Calculated properties

With DFT (r2SCAN), we obtain for a neutral V_Sb center (next to 4 In) in ordered In0.5Ga0.5Sb (P-4m2, no. 115) (24-atom cell, from the pure elements) (remark: doubtful: it includes the strain energy of another functional's geometry) a formation energy of 2.5 eV.
With DFT (PBE), we obtain for a neutral Al_Sb center (site 1 of 2) in AlAuSb4O12 (P2/m, no. 10) (36-atom cell, from the pure elements) (remark: doubtful) a formation energy of -3.9 eV.
With DFT (PBEsol), we obtain for a neutral Si_N center in willemite-II Si3N4 (28-atom cell, Si-rich) a formation energy of 5.8 eV.
With DFT (PBE), we obtain for a neutral Cu_i center in Lu2Y2La2O9 (P3m1, no. 156) (45-atom cell, from the pure elements) a formation energy of 4.1 eV.
Calculations on a neutral O vacancy (next to 1 Ge) in HfZrSiGeO8 (I-4m2) (36-atom cell, from the pure elements) with DFT (PBEsol) yield a formation energy of 3.8 eV.
With PET-MAD-S 1.6 (machine-learned potential), we obtain for a neutral Ge_P center in GeP3 (R-3m, no. 166) (32-atom cell, Ge-rich) a formation energy of 0.4 eV.
With SevenNet-0 (machine-learned potential), we obtain for a neutral V_N center (site 1 of 8) in ordered Ge0.5Si2.5N4 (Pm, no. 6) (28-atom cell, from the pure elements) a formation energy of 4.0 eV.
Calculations on a neutral O vacancy in layered LiTiO2 (R-3m) (28-atom cell, from the pure elements) with DFT (r2SCAN) yield a formation energy of 6.1 eV.
Calculations on a neutral O_i center in B1 LaAs (32-atom cell, La-rich) with DFT (PBE) yield a formation energy of -2.2 eV.
With optB86b-vdW, we obtain for a neutral S vacancy (next to 2 Bi and 4 Sb) in a sheet of BiSbSTe2 (20-atom cell, from the pure elements) (remark: doubtful: it includes the strain energy of another functional's geometry) a formation energy of 2.0 eV.
With DFT (PBEsol), we obtain for a neutral Te_Se center (next to 3 Nb) in WNbSe2Te2 (P3m1, no. 156) (24-atom cell, from the pure elements) (remark: doubtful: it includes the strain energy of another functional's geometry) a formation energy of 0.9 eV.
With DFT (PBEsol), we obtain for a neutral O_i center in ordered In0.5Al1.5O3 (R3, no. 146) (40-atom cell, from the pure elements) (remark: doubtful: it includes the strain energy of another functional's geometry) a formation energy of 2.2 eV.
With AM05, we obtain for a neutral Nb_P center in NbP (I4_1md, no. 109) (under +1% of biaxial strain in the (001) plane, 36-atom cell, P-rich) (remark: doubtful: it includes the strain energy of another functional's geometry) a formation energy of 6.7 eV.
With PET-MAD-S 1.6+D3(BJ) (machine-learned potential), we obtain for a neutral F_i center in Bi2Se3 (Pnma, no. 62) (40-atom cell, Bi-rich) a formation energy of -2.8 eV.
With DFT (LDA), we obtain for a neutral S vacancy (next to 3 Mo) in MoVS2Se2 (P3m1) (24-atom cell, from the pure elements) (remark: doubtful: it includes the strain energy of another functional's geometry) a formation energy of 3.9 eV.
With PET-MAD-S 1.6 (machine-learned potential), we obtain for a neutral V_In center (site 5 of 6) in In6PAs5 (Cm, no. 8) (36-atom cell, from the pure elements) a formation energy of 3.9 eV.